Task: estimate the r2SCAN+rVV10 result for a free-standing (010) slab of polar orthorhombic (Pca21) ZrO₂ with 6 cation layers (polar axis along c, 2×1 supercell, clean surfaces, 2 La substituting for Zr in the second cation layer, 1 O vacancy, both per 54 Å² supercell) (remark: not checked against measurements).
Answer: reaction energy for La doping that consumes hexagonal La₂O₃ and yields monoclinic ZrO₂ -0.017 eV per La and change in vacuum-level offset upon doping (face nearer the dopants minus far face) -0.65 eV

Task: estimate the transition-state theory with Eckart tunneling on PBE0-D3(BJ)//ωB97X-D3(BJ) result for the gas-phase protolysis WF6 + CH3CH2OH → W(CH3CH2O)F5 + HF (remark: the same calculation in ωB97M-V missed its lab check on rates).
Answer: log10 k at 100 °C (high-pressure limit, k in cm³ molecule⁻¹ s⁻¹) -21.8, log10 k at 200 °C (high-pressure limit, k in cm³ molecule⁻¹ s⁻¹) -20.3, log10 k at 300 °C (high-pressure limit, k in cm³ molecule⁻¹ s⁻¹) -19.3 and log10 k at 400 °C (high-pressure limit, k in cm³ molecule⁻¹ s⁻¹) -18.6

Task: estimate the r2SCAN molecular dynamics result for the recoil ejection of S from the surface of initially bare monoclinic HfO2(-111), then modified (O replaced by S: 0.8 per nm²) (kick along the outward normal to the S atom, which has 3 S-Hf bonds to the surface and is outermost, 1.31 nm² cell at 0 K, one trajectory after a recoil of 8.819 eV).
Answer: restoring force on the sulfur atom at t = 91.91 fs 0.34 eV/Å

Q: What does LAK on r2SCAN geometries give for the F-43m InSb host with silicon incorporated at 3.12% of the indium lattice positions (4.5×10²⁰ cm⁻³) (periodic dopant array, charge state q = 0, cell fixed to the undoped r2SCAN+rVV10 lattice, no SOC) (remark: not checked against measurements)?
A: The no. of mobile electrons per dopant atom is 1.

Q: What does r2SCAN+rVV10//rev-vdW-DF2 give for CH₂CH₂I(ads) on F-precovered Mo(110) with an F areal density of 10.7 × 10^14 cm⁻² (slab cell with a surface area of 1.12 nm²) (remark: the same calculation in rev-vdW-DF2 missed its lab check on clean surfaces; the layer rearranges into a higher form than its reference, and a lower one may exist; an adsorbed state may be short-lived; the layer has a lower arrangement that the search missed)?
A: The energy of formation from CH₄(g), HI(g) and H₂(g) is 0.76 eV.

Task: estimate the r2SCAN result for an O atom (bonded to 3 Ga; 2.70 Å from the defect) at interstitial H (charge -1; as H on metal; nearest metals Ga at 1.5 Å, Ga at 2.6 Å, Ga at 2.6 Å, Ga at 2.7 Å and Ga at 3.4 Å) in amorphous Ga₂O₃ (remark: not checked against measurements; a learned potential made the glass; usually not the lowest form at this charge; without the cell's charged background, about 0.2 eV higher per unit of positive charge; with the core hole its sign may differ).
Answer: initial-state ΔBE(O 1s) vs. the O mean in the defect-free film -0.79 eV and initial-state ΔBE(O 1s) vs. the same atom without the defect -0.01 eV

Task: estimate the PBEsol result for monoclinic (P21/c) Hf0.75Zr0.25O2 with Y on 12.5% of the cation sites and compensating vacancies on 3.12% of the O sites (stress-free, one quasi-random Hf21Zr7Y4O62 cell) (remark: not checked against measurements).
Answer: total energy difference with respect to the polar Pca2_1 polymorph -30.8 meV per formula unit

Q: What does HISS give for the platinum–antimony complex (Pt_{Si}–Sb_{Si}) in diamond cubic Si (M_tot = 1 μ_B at q = 0, M_tot = 0 μ_B at q = -1) (remark: the spin is unsure; the carrier changes its orbital on the way; such barriers missed their lab check, and real ones can be far lower)?
A: The nonradiative electron capture barrier in the Marcus approximation, charge state 0 before capture is 0.01 eV and the hole capture barrier from Marcus theory (initial charge state -1) is 1.02 eV.

Task: estimate the HSE06 on r2SCAN geometries result for an O atom (bonded to 3 In; to 4 In without the defect; 3.43 Å from the defect) at interstitial H (charge -1; as a hydroxyl; nearest metals In at 2.5 Å, In at 2.5 Å, In at 2.7 Å, Zn at 2.8 Å and In at 2.9 Å) in amorphous In-Zn-O with In:Zn = 1:1 (remark: such values missed their lab check; a learned potential made the glass; it may ionize in a larger cell; metals trap two of the electrons, and in HSE06 such forms are almost never as stable as charge +1).
Answer: ¹⁷O C_Q 4.20 MHz

Q: What does RPBE//rev-vdW-DF2 give for the reaction H2O2* → OOH* + H* on Rh(111) precovered with 1.3 hfac per nm² (1.57 nm² cell, hfac: hexafluoroacetylacetonate) (remark: only an estimate, as no saddle converged; a reactant or product has no intact minimum; the clean surface's value is doubtful; the clean surface's cell may differ in width)?
A: The E_TS(covered) − E_TS(clean), both relative to the gas phase is 0.16 eV.

Task: estimate the HSE06 on r2SCAN geometries result for a Zn atom (bonded to 4 O; 2.62 Å from the defect) at an O vacancy with one H 2.3 Å away (charge -1; as H on metal; the missing O was bonded to 2 In and 1 Zn; the metals nearest to the vacant site are In at 1.6 Å, In at 1.8 Å, Zn at 2.3 Å, Zn at 2.8 Å and Zn at 3.3 Å) in amorphous InGaZnO_x (In/Ga/Zn molar ratio 2/1/2) (remark: such values missed their lab check; a learned potential made the glass; metals trap two of the electrons, and in HSE06 such forms are almost never as stable as charge +1).
Answer: ⁶⁷Zn NQCC (C_Q) -14.4 MHz

Task: estimate the PBEsol result for Al4 cluster adsorbed on monolayer MoSe₂ (before reaction with the surface) (remark: the same calculation in r2SCAN+rVV10 missed its lab check).
Answer: energy of the heaped or upright form relative to the flat-lying form 0.59 eV